Calculated properties

According to r2SCAN, Ca3LaIr in P4/mmm has a median-to-maximum ratio of the plasma frequencies along the three principal axes of 1, a planar-surface αs of 40 %, a visible light transmittance of a film 10 nm thick of 43 %, a plasmonic figure of merit −ε′/ε″ at 633 nm of 0.42, a reflectance (633 nm) of 57 % and a reflectance difference between polarizations at 633 nm of 18 points. At the r2SCAN level, Ge4Mo3N9 in Pm shows a median-to-maximum ratio of the plasma frequencies along the three principal axes of 0.58, a planar-surface αs of 70 %, a visible light transmittance of a film 200 nm thick of 1 %, a plasmonic figure of merit −ε′/ε″ at 555 nm of 0.00, a reflectance (555 nm) of 31 % and a reflectance difference between polarizations at 555 nm of 8 points. According to r2SCAN, Li2CaB3 in Cmcm has a median-to-maximum ratio of the plasma frequencies along the three principal axes of 0.28, a planar-surface αs of 56 %, a visible light transmittance of a film 10 nm thick of 68 %, a plasmonic figure of merit −ε′/ε″ at 633 nm of 0.90, a reflectance (633 nm) of 40 % and a reflectance difference between polarizations at 633 nm of 68 points. At the r²SCAN+rVV10 level, GaSn2Bi in I-42d shows a median-to-maximum ratio of the plasma frequencies along the three principal axes of 1, a planar-surface αs of 52 %, a visible light transmittance of a film 10 nm thick of 26 %, a plasmonic figure of merit −ε′/ε″ at 1550 nm of 0.00, a reflectance (1550 nm) of 54 % and a reflectance difference between polarizations at 1550 nm of 1 points. According to r2SCAN, Pu2C3-type Th2C3 has a median-to-maximum ratio of the plasma frequencies along the three principal axes of 1, a planar-surface αs of 49 %, a visible light transmittance of a film 10 nm thick of 25 %, a plasmonic figure of merit −ε′/ε″ at 633 nm of 0.00, a reflectance (633 nm) of 44 % and a reflectance difference between polarizations at 633 nm of 0 points. According to r2SCAN, Ba2WO4 in I4/mmm has a median-to-maximum ratio of the plasma frequencies along the three principal axes of 0.24, a planar-surface αs of 67 %, a visible light transmittance of a film 10 nm thick of 87 %, a plasmonic figure of merit −ε′/ε″ at 633 nm of 0.00, a reflectance (633 nm) of 30 % and an average interband ε2 from 800 to 2500 nm of 4.6. According to r2SCAN, Hf3GeN in Cmcm has a median-to-maximum ratio of the plasma frequencies along the three principal axes of 0.65, a planar-surface αs of 47 %, a visible light transmittance of a film 10 nm thick of 29 %, a plasmonic figure of merit −ε′/ε″ at 800 nm of 0.00, a reflectance (800 nm) of 54 % and a reflectance difference between polarizations at 800 nm of 4 points. At the r2SCAN level, B2 PdIn shows a median-to-maximum ratio of the plasma frequencies along the three principal axes of 1, a planar-surface αs of 30 %, a visible light transmittance of a film 10 nm thick of 45 %, a plasmonic figure of merit −ε′/ε″ at 633 nm of 0.59, a reflectance (633 nm) of 48 % and a reflectance difference between polarizations at 633 nm of 0 points. According to r2SCAN, PtZn3 in Pm-3m has a median-to-maximum ratio of the plasma frequencies along the three principal axes of 1, a planar-surface αs of 22 %, a visible light transmittance of a film 10 nm thick of 30 %, a plasmonic figure of merit −ε′/ε″ at 633 nm of 0.87, a reflectance (633 nm) of 67 % and a reflectance difference between polarizations at 633 nm of 0 points. At the r²SCAN+rVV10 level, Cu2GeTe3 in Pm shows a median-to-maximum ratio of the plasma frequencies along the three principal axes of 0.90, a planar-surface αs of 58 %, a visible light transmittance of a film 10 nm thick of 53 %, a plasmonic figure of merit −ε′/ε″ at 1064 nm of 0.32, a reflectance (1064 nm) of 52 % and a reflectance difference between polarizations at 1064 nm of 37 points. According to r2SCAN, VB4 in Pnnm has a median-to-maximum ratio of the plasma frequencies along the three principal axes of 0.75, a planar-surface αs of 48 %, a visible light transmittance of a film 10 nm thick of 24 %, a plasmonic figure of merit −ε′/ε″ at 350 nm of 0.00, a reflectance (350 nm) of 41 % and a reflectance difference between polarizations at 350 nm of 19 points. According to r²SCAN+D4, CdI2-type ZrTe2 (remark: only rough, in a semimetal) has a median-to-maximum ratio of the plasma frequencies along the three principal axes of 1. At the r2SCAN level, NaCuSi in Pnma shows a median-to-maximum ratio of the plasma frequencies along the three principal axes of 0.84, a planar-surface αs of 49 %, a visible light transmittance of a film 10 nm thick of 17 %, a plasmonic figure of merit −ε′/ε″ at 532 nm of 0.00, a reflectance (532 nm) of 55 % and a reflectance difference between polarizations at 532 nm of 8 points. According to r²SCAN+rVV10, SnBi6Sb2Se in C2 (remark: only rough, in a semimetal) has a median-to-maximum ratio of the plasma frequencies along the three principal axes of 0.79. According to r²SCAN+rVV10, tsumoite (BiTe) (remark: only rough, in a semimetal) has a median-to-maximum ratio of the plasma frequencies along the three principal axes of 1. At the r2SCAN level, La4Tl3 in I4/mmm shows a median-to-maximum ratio of the plasma frequencies along the three principal axes of 1, a planar-surface αs of 39 %, a visible light transmittance of a film 10 nm thick of 25 %, a plasmonic figure of merit −ε′/ε″ at 350 nm of 0.49, a reflectance (350 nm) of 51 % and a reflectance difference between polarizations at 350 nm of 0 points. At the r2SCAN level, Mg6NiPd5 in P-3m1 shows a median-to-maximum ratio of the plasma frequencies along the three principal axes of 0.99, a planar-surface αs of 26 %, a visible light transmittance of a film 10 nm thick of 40 %, a plasmonic figure of merit −ε′/ε″ at 633 nm of 1.10, a reflectance (633 nm) of 70 % and a reflectance difference between polarizations at 633 nm of 1 points. At the r2SCAN level, Ca5Sm2Rh in R-3m shows a median-to-maximum ratio of the plasma frequencies along the three principal axes of 0.96, a planar-surface αs of 38 %, a visible light transmittance of a film 10 nm thick of 52 %, a plasmonic figure of merit −ε′/ε″ at 633 nm of 0.74, a reflectance (633 nm) of 57 % and a reflectance difference between polarizations at 633 nm of 1 points. At the r2SCAN level, CsBaTaWO6 in F-43m shows a median-to-maximum ratio of the plasma frequencies along the three principal axes of 1, a planar-surface αs of 53 %, a visible light transmittance of a film 200 nm thick of 11 %, a plasmonic figure of merit −ε′/ε″ at 555 nm of 0.00 and a reflectance (555 nm) of 7 %. According to r2SCAN, RhTe in R-3m has a median-to-maximum ratio of the plasma frequencies along the three principal axes of 1, a planar-surface αs of 39 %, a plasmonic figure of merit −ε′/ε″ at 1064 nm of 0.00, a reflectance (1064 nm) of 54 % and a reflectance difference between polarizations at 1064 nm of 6 points. At the r2SCAN level, Ba5Bi6O18 in R3 shows a median-to-maximum ratio of the plasma frequencies along the three principal axes of 1, a planar-surface αs of 73 %, a visible light transmittance of a film 10 nm thick of 77 %, a plasmonic figure of merit −ε′/ε″ at 633 nm of 0.00, a reflectance (633 nm) of 12 % and a reflectance difference between polarizations at 633 nm of 7 points. According to r2SCAN, Ba2Pd in R-3m has a median-to-maximum ratio of the plasma frequencies along the three principal axes of 0.99, a planar-surface αs of 53 %, a visible light transmittance of a film 10 nm thick of 48 %, a plasmonic figure of merit −ε′/ε″ at 633 nm of 0.17, a reflectance (633 nm) of 47 % and a reflectance difference between polarizations at 633 nm of 4 points. At the r2SCAN level, LaMgCo in Cmcm shows a median-to-maximum ratio of the plasma frequencies along the three principal axes of 0.99, a planar-surface αs of 37 %, a visible light transmittance of a film 200 nm thick of 0.00 %, a plasmonic figure of merit −ε′/ε″ at 555 nm of 0.50, a reflectance (555 nm) of 65 % and a reflectance difference between polarizations at 555 nm of 2 points. At the r2SCAN level, CsAu2Cd2 in I4/mmm shows a median-to-maximum ratio of the plasma frequencies along the three principal axes of 1, a planar-surface αs of 42 %, a plasmonic figure of merit −ε′/ε″ at 1550 nm of 1.00, a reflectance (1550 nm) of 77 % and a reflectance difference between polarizations at 1550 nm of 22 points. According to r2SCAN, Sc4CO3 in R-3m has a median-to-maximum ratio of the plasma frequencies along the three principal axes of 1, a planar-surface αs of 44 %, a visible light transmittance of a film 10 nm thick of 70 %, a plasmonic figure of merit −ε′/ε″ at 633 nm of 0.89, a reflectance (633 nm) of 54 % and a reflectance difference between polarizations at 633 nm of 18 points. At the r²SCAN+rVV10 level, Ta2As in P4/nmm shows a median-to-maximum ratio of the plasma frequencies along the three principal axes of 1, a planar-surface αs of 44 %, a visible light transmittance of a film 10 nm thick of 20 %, a plasmonic figure of merit −ε′/ε″ at 633 nm of 0.00, a reflectance (633 nm) of 51 % and a reflectance difference between polarizations at 633 nm of 2 points. According to r2SCAN, Y4BiTe3 in Pm-3m has a median-to-maximum ratio of the plasma frequencies along the three principal axes of 1, a planar-surface αs of 53 %, a visible light transmittance of a film 10 nm thick of 64 %, a plasmonic figure of merit −ε′/ε″ at 633 nm of 0.00, a reflectance (633 nm) of 19 % and a reflectance difference between polarizations at 633 nm of 0 points. At the r2SCAN level, Y2Ge3 in Fmmm shows a median-to-maximum ratio of the plasma frequencies along the three principal axes of 0.78, a planar-surface αs of 50 %, a visible light transmittance of a film 10 nm thick of 24 %, a plasmonic figure of merit −ε′/ε″ at 633 nm of 0.00, a reflectance (633 nm) of 49 % and a reflectance difference between polarizations at 633 nm of 6 points. At the r2SCAN level, Na12MgZn12In4Ge16 in I-43m shows a median-to-maximum ratio of the plasma frequencies along the three principal axes of 1, a planar-surface αs of 43 %, a visible light transmittance of a film 10 nm thick of 27 %, a plasmonic figure of merit −ε′/ε″ at 633 nm of 0.19, a reflectance (633 nm) of 58 % and a reflectance difference between polarizations at 633 nm of 0 points. At the r2SCAN level, Pb4Sb2Te in R-3m (remark: only rough, in a semimetal) shows a median-to-maximum ratio of the plasma frequencies along the three principal axes of 1. At the r2SCAN level, Y3GeSi5 in P-62m shows a median-to-maximum ratio of the plasma frequencies along the three principal axes of 1, a planar-surface αs of 29 %, a visible light transmittance of a film 10 nm thick of 21 %, a plasmonic figure of merit −ε′/ε″ at 555 nm of 0.95, a reflectance (555 nm) of 70 % and a reflectance difference between polarizations at 555 nm of 28 points. According to r2SCAN, Nb3Mo2TcAl2 in C2 has a median-to-maximum ratio of the plasma frequencies along the three principal axes of 0.99, a planar-surface αs of 39 %, a visible light transmittance of a film 10 nm thick of 16 %, a plasmonic figure of merit −ε′/ε″ at 633 nm of 0.00, a reflectance (633 nm) of 57 % and a reflectance difference between polarizations at 633 nm of 3 points.